Q: What does HSE06 give for trisilver phosphate (Ag3PO4) [P-3m1] (-0.5% uniaxial strain along [11-20])?
A: The lowest q = 0 optical phonon frequency ν_opt (minus sign if imaginary) is 24.00 cm-1.

Task: estimate the HSE06 result for Ca8N2Sb2TeSe [Amm2].
Answer: lowest q = 0 optical phonon frequency ν_opt (minus sign if imaginary) 51.40 cm-1

Q: What does PET-OMat-S (machine-learned potential) give for Ni4SnZr [F-43m] (at 2.5 GPa)?
A: The lowest q = 0 optical phonon frequency ν_opt (minus sign if imaginary) is 37.15 cm-1.

Task: estimate the MACE-MPA-0 (machine-learned potential) result for WTi5 [R32] (on the lattice of WAl5).
Answer: lowest q = 0 optical phonon frequency ν_opt (minus sign if imaginary) 38.81 cm-1

Task: estimate the PET-OMat-S (machine-learned potential) result for cobalt monoboride (CoB) [P6_3/mmc].
Answer: lowest q = 0 optical phonon frequency ν_opt (minus sign if imaginary) 254.2 cm-1

Task: estimate the r²SCAN result for VO [P4/nmm].
Answer: lowest q = 0 optical phonon frequency ν_opt (minus sign if imaginary) 156.5 cm-1

Q: What does r²SCAN+D4 give for Ag3RbTe2 [P-3m1] (+1.6% biaxial strain in the (0001) plane, other dimensions held)?
A: The lowest q = 0 optical phonon frequency ν_opt (minus sign if imaginary) is 37.11 cm-1, the ε_∞ (isotropic average) is 5.119, the static refractive index n(0) averaged over directions is 2.263 and the double refraction (n_e − n_o) is -0.132.

Task: estimate the r²SCAN result for NaK3TiS4 [P-43m].
Answer: lowest q = 0 optical phonon frequency ν_opt (minus sign if imaginary) -70.45 cm-1, ε_∞ (isotropic average) 2.466, static refractive index n(0) averaged over directions 1.571 and double refraction (n_e − n_o) 0.000

Task: estimate the WC result for MoPt2-type Pt2V [Immm] (+2% biaxial strain in the (001) plane).
Answer: lowest q = 0 optical phonon frequency ν_opt (minus sign if imaginary) 99.65 cm-1

Q: What does optPBE-vdW give for KHBr2 [R-3m]?
A: The lowest q = 0 optical phonon frequency ν_opt (minus sign if imaginary) is 55.03 cm-1.

Q: What does MACE-MPA-0 (machine-learned potential) give for BaSrLaRuO6 [R3] (+3% uniaxial strain along [11-20], other dimensions held) (remark: not the ground state)?
A: The lowest q = 0 optical phonon frequency ν_opt (minus sign if imaginary) is 81.91 cm-1.

Q: What does HSE06+D3 give for CTe2 [Pa-3]?
A: The lowest q = 0 optical phonon frequency ν_opt (minus sign if imaginary) is 12.43 cm-1.